Simulation summary

| Formula | Symmetry | Functional | Result |
|---|---|---|---|
| tetragonal CaNi9O10 | No. 123 | r2SCAN+U+rVV10 | bulk modulus 198 GPa |
| hexagonal KBa2PCl2 | No. 194 | r²SCAN | bulk modulus 25 GPa |
| Sr3Cd3Si4O14 | Cm | r²SCAN | computed band gap 3.33 eV |
| triclinic Bi2CrV2WO14 | No. 2 | r2SCAN+rVV10 | density 6.47 g/cm³ |